{"compound": "SrRhH5", "space_group": "Pbcm", "method": "r2SCAN", "electron density of states mass [m_e]": 4.3, "effective density of conduction states at 300 K [per cm³]": 2.2e+20, "distance to the next conduction band [eV]": 0.00, "hole mass [m_e]": 0.85, "hole density of states mass [m_e]": 2.1, "effective density of valence states at 300 K [per cm³]": 7.6e+19}
{"compound": "Ga₂MnSe₄", "space_group": "P-42m", "method": "r2SCAN+rVV10", "electron density of states mass [m_e]": 0.21, "effective density of conduction states at 300 K [per cm³]": 2.4e+18, "distance to the next conduction band of its spin [eV]": 0.25, "hole mass [m_e]": 0.78, "hole density of states mass [m_e]": 2.4, "effective density of valence states at 300 K [per cm³]": 9.5e+19}
{"compound": "C17H10ClF4N3", "space_group": "P-1", "method": "r2SCAN+rVV10", "electron density of states mass [m_e]": 11, "effective density of conduction states at 300 K [per cm³]": 9.1e+20, "distance to the next conduction band [eV]": 0.00, "hole mass [m_e]": 15, "hole density of states mass [m_e]": 11, "effective density of valence states at 300 K [per cm³]": 9.2e+20}
{"compound": "ThTl₃F₇", "space_group": "Cmcm", "method": "r2SCAN", "electron density of states mass [m_e]": 0.73, "effective density of conduction states at 300 K [per cm³]": 1.6e+19, "distance to the next conduction band [eV]": 0.40, "hole mass [m_e]": 1.2, "hole density of states mass [m_e]": 4.1, "effective density of valence states at 300 K [per cm³]": 2e+20}
{"compound": "Y4N2Te2S", "space_group": "C2/m", "method": "r2SCAN", "electron density of states mass [m_e]": 2.8, "effective density of conduction states at 300 K [per cm³]": 1.2e+20, "distance to the next conduction band [eV]": 1.54, "hole mass [m_e]": 0.38, "hole density of states mass [m_e]": 0.95, "effective density of valence states at 300 K [per cm³]": 2.3e+19}
{"compound": "KRb₂CsSb₂O₅", "space_group": "Cm", "method": "r2SCAN", "electron density of states mass [m_e]": 1.7, "effective density of conduction states at 300 K [per cm³]": 5.6e+19, "distance to the next conduction band [eV]": 0.14, "hole mass [m_e]": 3.9, "hole density of states mass [m_e]": 4.1, "effective density of valence states at 300 K [per cm³]": 2.1e+20}
{"compound": "Cs₃AsS₄", "space_group": "I-43m", "method": "r2SCAN+rVV10", "electron density of states mass [m_e]": 1.2, "effective density of conduction states at 300 K [per cm³]": 3.4e+19, "distance to the next conduction band [eV]": 1.90, "hole mass [m_e]": 3.7, "hole density of states mass [m_e]": 6.7, "effective density of valence states at 300 K [per cm³]": 4.4e+20}
{"compound": "alpha-TeO₂", "method": "r2SCAN", "electron density of states mass [m_e]": 2.7, "effective density of conduction states at 300 K [per cm³]": 1.1e+20, "distance to the next conduction band [eV]": 0.71, "hole mass [m_e]": 2.4, "hole density of states mass [m_e]": 6.8, "effective density of valence states at 300 K [per cm³]": 4.5e+20}